Simulation summary

Compound; Space group; Case; Method; Remark; Result
MgMnP; P4/nmm; (100) surface, 9.3 Å film; HSE06; -; "density of states within about 0.2 eV of the Fermi energy 0.204 states/eV per atom; spin polarisation near the Fermi level -39.91 %; largest local spin magnetic moment μ_spin 3.982 Bohr magnetons"
Sc2Ti2Sn2N; I4/mmm; (001) surface, 14.7 Å film; HSE06; doubtful: it includes the strain energy of another functional's geometry; surface energy 0.7 J m-2
Sb₄SeTe₅; Imm2; -; r²SCAN; -; "a 4.370 Å; cell parameter along the b axis 6.256 Å; c lattice constant 22.61 Å; density 6.470 g/cm^3; ⟨d_NN⟩ 3.028 Å; min. internuclear distance 2.932 Å"
SrAu₃Sn₃; Pmmn; neutral point defect v_Au (7-fold site), 28-atom supercell, referenced to the pure elements; r2SCAN+SOC; doubtful: it includes the strain energy of another functional's geometry; defect formation energy 0.9 eV